DFT results

At the DFT (PBEsol) level, YAlN$_{2}$ in #156 shows a bulk modulus K of 138 GPa.
According to DFT (PBEsol), SrHgO$_{2}$ in #166 has a bulk modulus K of 62 GPa.
According to DFT-LDA, InAl$_{2}$PAs$_{2}$ in #119 has a bulk modulus K of 74 GPa.
At the PET-OMAD-S (machine-learned potential) level, dolomite-type CdMgC2O6 in R-3 shows a bulk modulus K of 106 GPa.
At the DFT (PBEsol) level, Cd2MgS3 in Imm2 shows a bulk modulus K of 60 GPa.
According to DFT (PBEsol), TaVN$_{2}$ in #187 has a bulk modulus K of 347 GPa.
According to PET-OMAD-S (machine-learned potential), HfOs in #221 has a bulk modulus K of 217 GPa.
At the PET-OMAD-S (machine-learned potential) level, GeSnSSe in R3m shows a bulk modulus K of 46 GPa.
In experiments on CsI (CsCl structure, Pm-3m), the bulk modulus is 11.89 GPa (ultrasonic). According to DFT (PBEsol), CsI in Fm-3m has a bulk modulus K of 10 GPa.
At the PET-OMAD-S (machine-learned potential) level, Hf$_{2}$ZrC$_{3}$ in #139 shows a bulk modulus K of 223 GPa.
According to DFT (PBEsol), GaBP$_{2}$ in #115 (biaxial ε$_{∥}$ = +2%, (001) plane) has a bulk modulus K of 105 GPa.
When AgNO3 (Pbca) is measured, the bulk modulus is 28.8 GPa. According to DFT (PBEsol), silver nitrate in #167 has a bulk modulus K of 47 GPa.